Computed values

Calculations on a (001) film of FeSb2 (about 8 Å thick, with Cr for the outermost Fe) with DFT (PBE) yield a vacuum work function of 4.06 eV.
Calculations on the Ru₂Y₅ (001) surface (C2/c) (t_film = 10.7 Å) with DFT (PBE) yield a vacuum work function of 2.62 eV.
With PBE+D3(BJ), we obtain for a two-dimensional crystal of NbSeTe (P6₃mc) (2 ML) (remark: doubtful) a vacuum work function of 5.24 eV.
Calculations on a film with its surfaces parallel to the (100) planes of VO₂ (around 9 angstroms thick, outermost oxygen swapped out for selenium) with DFT (PBE) yield a vacuum work function of 5.21 eV.